First-principles data

We ran r²SCAN on CsSbSc2Te3Zr (R3m, #160) and found that its formation energy per atom is -1.20 eV atom⁻¹.
We ran r2SCAN+rVV10 on Be3SSe2 (Cmc21, #36) and found that its formation energy per atom is -1.03 eV atom⁻¹.
We ran r²SCAN on CoFe23S47Sb (Pm, #6) and found that its formation energy per atom is -0.49 eV atom⁻¹.
We ran r²SCAN on Ba35O36Pd (Amm2, #38) and found that its formation energy per atom is -2.68 eV atom⁻¹.
We ran r2SCAN+rVV10 on CsLa2Sb2Te2Th (R-3m, #166) and found that its formation energy per atom is -1.53 eV atom⁻¹.
When GeLi2OSe2 (Cmc21, #36) is calculated with r²SCAN, the formation energy per atom is -1.26 eV atom⁻¹.
We ran r²SCAN on N4Na2Ta3 (P63/mmc, #194) and found that its formation energy per atom is -0.95 eV atom⁻¹.
We ran HSE on CaScAl3O7 (P-1) and found that its formation energy per atom is -3.25 eV atom⁻¹.
We ran r²SCAN on GdO48SbSn22 (Cmm2, #35) and found that its formation energy per atom is -1.91 eV atom⁻¹.
Experimentally, NiSi2 (Fm-3m) has a formation enthalpy of -86.5 kJ/mol, or -0.299 eV/atom (298 K). We ran r²SCAN on NiSi2 (Fm-3m) and found that its formation energy per atom is -0.34 eV atom⁻¹.
We ran r²SCAN on O6SrTa2 (P42/mnm, #136) and found that its formation energy per atom is -3.14 eV atom⁻¹.
We ran r2SCAN+rVV10 on I7KRb2Zr2 (C2/c, #15) and found that its formation energy per atom is -1.33 eV atom⁻¹.
We ran r²SCAN on LiSr3Ca2YMg11N12 (Cm) and found that its formation energy per atom is -0.95 eV atom⁻¹.
When LiPd2ScTe2 (I-42d) is calculated with r2SCAN+rVV10, the formation energy per atom is -0.99 eV atom⁻¹.
When K3CaMg5Al3P8 (P1) is calculated with r²SCAN, the formation energy per atom is -0.88 eV atom⁻¹.
When Ge11Hf6 (P1, #1) is calculated with r²SCAN, the formation energy per atom is -0.48 eV atom⁻¹.
When As2BaRu2 (Fddd, #70) is calculated with r²SCAN, the formation energy per atom is -0.70 eV atom⁻¹.
We ran r²SCAN on Al4CRbScSe5Te (Cm, #8) and found that its formation energy per atom is -1.08 eV atom⁻¹.
We ran r2SCAN+rVV10 on Bi3GaO6 (Cmc21, #36) and found that its formation energy per atom is -1.49 eV atom⁻¹.
When AgIn5S4Se4 (F-43m, #216) is calculated with r2SCAN+rVV10, the formation energy per atom is -0.65 eV atom⁻¹.
We ran r2SCAN+U on Ca3O4V (I4/mmm, #139) and found that its formation energy per atom is -2.96 eV atom⁻¹.
We ran r2SCAN+rVV10 on LiVMoO6 (C2/m) and found that its formation energy per atom is -2.30 eV atom⁻¹.
When AsAu2P2 (C2/m, #12) is calculated with r²SCAN, the formation energy per atom is -0.16 eV atom⁻¹.
When AgIn2O4Rb (P-6m2, #187) is calculated with r²SCAN, the formation energy per atom is -1.50 eV atom⁻¹.
We ran GGA-PBEsol on NaPt8 (P-3m1, #164) and found that its formation energy per atom is -0.04 eV atom⁻¹.
We ran r2SCAN+rVV10 on Pd2Nb5Mo2N6 (R3m) and found that its formation energy per atom is -1.02 eV atom⁻¹.
We ran r²SCAN on CoGe2Rh (P21, #4) and found that its formation energy per atom is -0.23 eV atom⁻¹.
We ran r2SCAN+rVV10 on inverse spinel In2MgS4 (Imma, #74) and found that its formation energy per atom is -1.05 eV atom⁻¹.
When BeN2Si (Pna21, #33) is calculated with r²SCAN, the formation energy per atom is -1.37 eV atom⁻¹.
We ran r2SCAN+rVV10 on GaSbTeZn (Pmm2, #25) and found that its formation energy per atom is -0.35 eV atom⁻¹.
When C3Sn2Ti4 (R-3m, #166) is calculated with r²SCAN, the formation energy per atom is -0.76 eV atom⁻¹.
We ran r²SCAN on Ge2PSZr2 (P4mm, #99) and found that its formation energy per atom is -1.08 eV atom⁻¹.